r²SCAN run on AlInSr3Si2 (Imm2, orthorhombic) finished: formation energy per atom = -0.50 eV per atom
r²SCAN run on Y4PS3 (Cmmm, orthorhombic) finished: wavelength of the dip in reflectivity = 490 nm, dip reflectance = 5 %